[r2SCAN molecular dynamics] α-quartz SiO2(0001) with 9.7 geminal silanols per nm², after 9.7 exchanges per nm² of OH for Cl, one impact of a neutral 50 eV Ar atom, incident along the normal, on a line that passes 1.93 Å from Cl 0.7 Å above the top and 0.54 Å from O 1.4 Å below the top, slab at 0 K, depths below the host's highest atom, negative above it (remark: one trajectory, not a mean): E_kin of the slab at 26.5 fs = 2.74 eV, E_kin of the slab at 30.4 fs = 11.19 eV, E_kin of the slab at 78.4 fs = 17.75 eV, E_kin of the slab at 226.3 fs = 9.92 eV, E_kin of the slab at 423.1 fs = 5.50 eV, E_kin of the slab at 588.7 fs = 3.67 eV
[r2SCAN molecular dynamics] rearranged form of bare β-Si3N4(0001), one impact of a neutral 5 eV O atom, incident along the normal, aimed at a point 0.1 Å from the highest Si atom, on a line that passes 0.10 Å from Si 0.6 Å below the top and 1.66 Å from N at the top, slab at 0 K, depths below the host's highest atom, negative above it (remark: the total energy wasn't well conserved; one trajectory, not a mean): E_kin of the slab at 54.3 fs = 1.99 eV, E_kin of the slab at 71.3 fs = 3.15 eV, E_kin of the slab at 102.8 fs = 3.01 eV, E_kin of the slab at 124.3 fs = 2.64 eV, E_kin of the slab at 186.3 fs = 2.91 eV, E_kin of the slab at 228.4 fs = 2.65 eV